* SiBrI$_2$* dissociation to SiI$_2$* + Br* over Si-terminated HfSi(210) (lattice constants b < c < a): rev-vdW-DF2 (remark: the saddle is mainly another motion than the bond's breaking; further bonds break past the saddle) Br–Si distance in the transition state, breaking bond 2.35 Å, abs(ν$_{imag}$) at the TS, rigid slab 29 cm-1, net Bader charge of the adsorbate at the transition state -0.80 e, ZPE difference between transition state and initial state -0.01 eV